Calculated properties

compound; symmetry; system; theory; remark; result
amorphous InGaZnO4 (cooled at 270 K/ps); -; In atom (bonded to 6 O at 2.10 to 2.27 Å), defect-free, quenched sample 2; HSE06 on r2SCAN geometries; "such values missed their lab check, which had only other elements; a learned potential made the glass"; quadrupole coupling C_Q of ¹¹⁵In -201 MHz
interstitial F at the asymmetric 52.2° grain boundary (3 -4 0)/(2 -11 10) (Σ75) in bcc Mo; -; site ranked 41 of 129 from the most stable by a learned potential, 0.67 solute atoms per nm²; r2SCAN; it moved off that site as it relaxed; "shortest F-Mo distance 2.09 Å; Bader charge of the F solute -0.81 e; Voronoi volume of the F solute 13.9 Å³"
solid Cu(C7H10)(C5F7O2) (C7H10 has SMILES C=C(C)C#CCC, C5F7O2 has SMILES O=C(C(F)=C([O-])C(F)(F)F)C(F)(F)F); -; P21/c phase, molecular solid, 4 formula units in each primitive cell; r2SCAN-D4//rev-vdW-DF2; "the same calculation in rev-vdW-DF2 missed its lab check on differences between like compounds; melting and decomposition are ignored; this method overstates metal-organics' vapor pressures, on average over tenfold"; "log10 of the vapor pressure in Pa (25 °C) -0.4; log10 of the vapor pressure in Pa (75 °C) 2.2; log10 of the vapor pressure in Pa (125 °C) 4.2; sublimation temperature at a vapor pressure of 1 Torr 346 K"
wet-etch step in which aqueous HF2⁻ breaks the Ge-Si bond of the SiGe cluster model Ge(SiH3)(OH)2-SiH3; -; 3 added explicit waters, c(etchant) = 1 mol/L, along the associative path; ωB97M-V/C-PCM//B3LYP-D4; "this method missed its lab check; the change with temperature is unreliable; ωB97M-V's barriers for Ge and SiGe are far above those from measured etch rates"; log10 of the Eyring rate per bond in s⁻¹ (80 °C, 1 mol/L of etchant) -7.7
orthorhombic NbNi3; Pmmn; r2SCAN-relaxed structure, a < c < b; HSE06 + Boltzmann transport with a constant mean free path; "the same calculation in r2SCAN missed its lab check; so anisotropic that a polycrystal's value can lie far from the mean"; "apparent carrier density from the size of the mean Hall coefficient at 295 K 3.39 ×10²² cm⁻³; Hall mobility at 295 K per nm of mean free path 1.33 cm²/(V s)"
Rh_4/α-MoO3(010) (clean surface); -; no chemical reaction with the support; PBEsol; "the same calculation in r2SCAN+rVV10 missed its lab check; an atom lies within the surface"; energy of the heaped or upright form less the flat-lying form -0.12 eV
clean Si(001)-2×1; -; band of the P-H stretch of PH2 bonded to Si (2 modes per cell) at the reacting site after the step PH3(g) → PH2* + H* (at the two atoms of one dimer (bare Si and bare Si)), 2.4 nm² cell; r2SCAN+rVV10; "not checked against measurements; this method's intensities are noisy on Si and Ge, and weak ones by twofold or more; the product may have lower forms"; infrared intensity (per cell, field normal to the surface) 3.0 km/mol
P6₃mc phase of ZnO with 2.08% of its zinc atoms replaced by tantalum (8.8×10²⁰ cm⁻³); -; ordered doping, neutral 3m-symmetry centers, lattice parameters constrained to undoped r2SCAN values, excluding spin-orbit coupling; TASK on r2SCAN geometries; not checked against measurements; "shift of the valence band edge on doping (aligned at the host's cores) -0.034 eV; spectral weight kept by the valence band edge 82 %; share of the valence band edge on Ta 0.1 %; shift of the conduction band edge on doping (aligned at the host's cores) 0.537 eV; spectral weight kept by the conduction band edge 61 %; share of the conduction band edge on Ta 1.7 %"
clean Ru(0001) surface; -; phenol adsorbed, surface cell area 1.01 nm²; transition-state theory on r2SCAN+rVV10; -; "Arrhenius activation energy of molecular desorption (250 °C) 2.93 eV; log10 of the prefactor of molecular desorption in s⁻¹ (250 °C) 18.4; log10 of the rate constant of molecular desorption in s⁻¹ (150 °C) -16.4; log10 of the rate constant of molecular desorption in s⁻¹ (250 °C) -9.8; log10 of the rate constant of molecular desorption in s⁻¹ (350 °C) -5.2; log10 of the rate constant of molecular desorption in s⁻¹ (450 °C) -2.0"
silicon–bromine bond cleavage by NH3 in aqueous media on a halogen-etched silicon surface modeled as a Si(SiH3)3–Br cluster; -; 3 added explicit waters, c(etchant) = 1 mol/L, along the associative path; PBE0-D3(BJ)/SMD//B3LYP-D4; this method missed its lab check; "Gibbs energy of the reactant complex relative to the separated reactants (25 °C) 28.1 kJ/mol; Gibbs energy of the first transition state relative to the separated reactants (Si-N forms, 25 °C) 47.5 kJ/mol; Gibbs energy of the intermediate relative to the separated reactants (adduct, 25 °C) -0.8 kJ/mol; Gibbs energy of the product complex relative to the separated reactants (25 °C) 3.2 kJ/mol"
dissociation step AlH2(N(CH3)3)(ad) → AlH2(ad) + N(CH3)3(ad) on the Al-terminated Al3Ti(110) slab; -; -; rev-vdW-DF2; this method puts whole depositions too far uphill; reaction energy (each species adsorbed separately) 0.10 eV
third transition state of the Si-O cleavage reaction in the aqueous etching of SiO2 by NH3 (modeled with the Si(OSiH3)2F-OSiH3 cluster); -; "3 further explicit waters, etchant at 1 mol/L, associative path; at this point: 3 H transfers"; B3LYP-D4/C-PCM; -; "Si-O distance (bond to the leaving group) 1.747 Å; magnitude of the imaginary frequency 530 cm-1"